HSE03 gives the (111) surface of AuBa2Sr6 (Fm-3m) (21.1 Å thick layer) (remark: doubtful: it includes the strain energy of another functional's geometry) a specific surface energy of 0.30 J/m².
PBEsol gives the (001) surface of AlIr8 (I4/mmm) (3.8 Å thick layer) a specific surface energy of 3.09 J/m².
PET-MAD-S 1.6 (machine-learned potential) gives the (10-11) surface of AlB2-type B2Y (15.9 Å thick layer) a specific surface energy of 2.03 J/m².
HISS predicts that the (10-10) surface of CrPPd (P-62m) (21.9 Å thick layer) (remark: doubtful: it includes the strain energy of another functional's geometry) has a specific surface energy of 1.27 J/m².
MACE-MPA-0 (machine-learned potential) gives the (100) surface of CoInNiSb (P21) (19.4 Å thick layer) a specific surface energy of 0.50 J/m².
r2SCAN+rVV10 gives the (001) surface of CoGe2Zr3 (Pnma) (5.2 Å thick layer) (remark: doubtful: it includes the strain energy of another functional's geometry) a specific surface energy of 1.96 J/m².
HSE06 predicts that the (11-20) surface of NaO (P63/mmc) (7.4 Å thick layer) has a specific surface energy of 0.68 J/m².
r²SCAN gives the (110) surface of TiSi2-type Ge2Ti (4.3 Å thick layer) a specific surface energy of 1.45 J/m².
r²SCAN gives the (101) surface of Sc3Ir2Zn (P4/mmm) (9.1 Å film) a specific surface energy of 2.16 J/m².
HSE03+SOC predicts that the (100) surface of AlMgPt2 (I4/mmm) (4.1 Å thick layer) (remark: doubtful: it includes the strain energy of another functional's geometry) has a specific surface energy of 1.42 J/m².
AM05 gives the (110) surface of BaLa2Zn3 (P4/mmm) (10.7 Å thick layer) (remark: doubtful: it includes the strain energy of another functional's geometry) a specific surface energy of 0.91 J/m².
LDA gives the (110) surface of IrRhGe4 (I41/amd) (8.3 Å film) (remark: doubtful: it includes the strain energy of another functional's geometry) a specific surface energy of 1.37 J/m².
HSE06 gives the (11-20) surface of AsGa2In2P3 (P3m1) (10.1 Å thick layer) a specific surface energy of 0.51 J/m².
LDA gives the (001) surface of CaO2Zn (Pnma) (5.3 Å thick layer) (remark: doubtful: it includes the strain energy of another functional's geometry) a specific surface energy of 1.05 J/m².
LDA gives the (100) surface of Sc5NO5 (C2/m) (14.0 Å film) (remark: doubtful: it includes the strain energy of another functional's geometry) a specific surface energy of 2.93 J/m².
HSE06 gives the (110) surface of AgHf2Pd3 (P4mm) (9.7 Å thick layer) (remark: doubtful: it includes the strain energy of another functional's geometry) a specific surface energy of 1.63 J/m².
EAM (force field) gives the (001) surface of Mo8TaW3 (Immm) (14.2 Å thick layer) a specific surface energy of 2.35 J/m².
PET-OMat-S (machine-learned potential) predicts that the (10-10) surface of NiP2W (P63/mmc) (11.5 Å thick layer) has a specific surface energy of 1.50 J/m².
r²SCAN predicts that the (100) surface of Au2SrZn2 (P4/nmm) (4.5 Å thick layer) has a specific surface energy of 0.79 J/m².
HISS gives the (100) surface of HgMg2Te5Zn2 (Imm2) (8.9 Å thick layer) (remark: doubtful: it includes the strain energy of another functional's geometry) a specific surface energy of 0.29 J/m².
PET-OMAD-S (machine-learned potential) predicts that the (10-10) surface of AgCu2Pd3 (P-3m1) (9.4 Å thick layer) has a specific surface energy of 1.66 J/m².
r2SCAN+rVV10 predicts that the (10-10) surface of Cu3La2Si (P63/mmc) (9.5 Å thick layer) has a specific surface energy of 1.18 J/m².
PBEsol predicts that the (010) surface of PtSbSe (Pmn21) (15.5 Å thick layer) has a specific surface energy of 1.31 J/m².
r²SCAN predicts that the (110) surface of Tl4InBr5 (I4/m) (7.3 Å film) has a specific surface energy of 0.13 J/m².
r2SCAN+rVV10 predicts that the (10-10) surface of La3FeAl3Si2 (P-62m) (6.1 Å film) has a specific surface energy of 1.17 J/m².
SevenNet-0 (machine-learned potential) gives the (11-20) surface of MnFe4Co (P3m1) (7.3 Å film) a specific surface energy of 2.19 J/m².
MACE-MPA-0 (machine-learned potential) predicts that the (10-10) surface of AuSn2Sb (R-3m) (7.3 Å film) has a specific surface energy of 0.29 J/m².
HSE06 gives the (100) surface of LaMgY (I4mm) (7.5 Å thick layer) (remark: doubtful: it includes the strain energy of another functional's geometry) a specific surface energy of 0.85 J/m².
r²SCAN predicts that the (11-20) surface of CScSnZr (P63mc) (8.3 Å thick layer) has a specific surface energy of 1.87 J/m².
PET-OMat-S (machine-learned potential) predicts that the (001) surface of CuPd3Zn (Cmcm) (8.1 Å thick layer) has a specific surface energy of 1.39 J/m².
PBEsol predicts that the (10-10) surface of As2GaY6 (P-62m) (6.8 Å thick layer) has a specific surface energy of 0.93 J/m².
HSE06 gives the (110) surface of CuMgP (F-43m) (4.1 Å thick layer) a specific surface energy of 0.72 J/m².